Simulation summary

When La2Th2O7 (lanthanum thorium oxide) [R-3m] (partner: Al(001)) is calculated with r²SCAN, the work of adhesion Wad on Al(001) (r2SCAN) is 0.76 J m⁻², the wetting ratio Wad/2γ with Al(001) (r²SCAN) is 0.35 and the interfacial energy with Al(001) (r2SCAN) is 1.16 J m⁻².
When FeB-type titanium monosilicide [Pnma] (partner: Al(001)) is calculated with r²SCAN, the work of adhesion Wad on Al(001) (r2SCAN) is 1.94 J m⁻².
We ran r²SCAN on CrB-type zirconium monosilicide (partner: Al(001)) and found that its work of adhesion Wad on Al(001) (r2SCAN) is 2.78 J m⁻².